{"compound": "HfS2Br2", "space_group": "C2/m", "system": "2D sheet, 1L", "method": "SCAN+rVV10", "electron affinity [eV]": 4.27}
{"compound": "Ba2OHI", "system": "(100) slab, thickness t ≈ 12 Å (ordered-cell indices), Ca substitution at the outermost Ba sites", "method": "HSE06", "electron affinity [eV]": 1.49}
{"compound": "AsSeCl", "space_group": "P3m1", "system": "2D sheet, layer count 2", "method": "rev-vdW-DF2", "remark": "doubtful", "electron affinity [eV]": 4.29}
{"compound": "CaTlI3", "space_group": "P21/m", "system": "2D sheet, 1L", "method": "HISS+SOC", "electron affinity [eV]": 2.71}
{"compound": "Ca3SnSe4(110) surface", "space_group": "P4/mmm", "system": "t_film = 5.9 Å", "method": "SCAN+rVV10", "electron affinity [eV]": 2.51}
{"compound": "NaSbS2 (sodium antimony disulfide)", "system": "(001) slab, thickness of about 11 Å, with substitution of the outermost Na by Li", "method": "optB88-vdW", "electron affinity [eV]": 4.65}
{"compound": "RbNaHg2Br6(11-20) surface", "space_group": "R-3", "system": "t_film = 10.7 Å", "method": "LDA", "electron affinity [eV]": 4.36}
{"compound": "Y4ScSb5(100) surface", "space_group": "I4/m", "system": "t_film = 4.8 Å", "method": "HSE06", "electron affinity [eV]": 3.89}
{"compound": "InGaNAs(11-20) surface", "space_group": "R3m", "system": "t_film = 3.7 Å", "method": "r2SCAN", "electron affinity [eV]": 3.72}
{"compound": "RbMnVCl6(11-20) surface", "space_group": "P312", "system": "t_film = 12.6 Å", "method": "r2SCAN", "electron affinity [eV]": 5.68}
{"compound": "FeBi2SnO6", "space_group": "P21/c", "system": "(010) surface, 12.0 Å film", "method": "r2SCAN", "electron affinity [eV]": 3.52}
{"compound": "Mg2Al2S2Se3", "space_group": "P-3m1", "system": "2D sheet, 1L", "method": "r2SCAN+rVV10", "electron affinity [eV]": 2.95}
{"compound": "ZrGe2O6(11-20) surface", "space_group": "P-31m", "system": "t_film = 9.8 Å", "method": "HSEsol", "electron affinity [eV]": 3.35}
{"compound": "BeTlBr3(001) surface", "space_group": "C2/m", "system": "t_film = 10.8 Å", "method": "r2SCAN+rVV10", "electron affinity [eV]": 2.85}
{"compound": "HRhS2", "space_group": "Pmn21", "system": "2D sheet, 1L", "method": "TM", "electron affinity [eV]": 4.65}
{"compound": "CaH2F4(010) surface", "space_group": "Fddd", "system": "t_film = 5.0 Å", "method": "LDA", "electron affinity [eV]": 2.02}